Computed values

With PBEsol, we obtain for MoNiSi4Ti2 in Pm, #6 ([010], [001] shear strain component = +2.25%) a mean distance to the nearest neighbour of 2.360 Å, a shortest distance from Ti to its first shell of neighbours of 2.479 Å and a longest distance from Ti to its first shell of neighbours of 2.795 Å. Calculations on AgCoGd4O8 in Cmmm, #65 with PBE+U yield a largest spin moment on one atom of 6.860 μB.